{"compound": "Hg3 Rh1 Tm4", "space_group": "P4/mmm", "method": "PBEsol, Reuss's bound at 300 K", "Reuss-averaged bulk modulus at 300 K (PBEsol) [GPa]": 85.5}
{"compound": "Al1 F6 Na3", "space_group": "R3", "method": "r2SCAN+rVV10", "calculated energy gap [eV]": 7.81}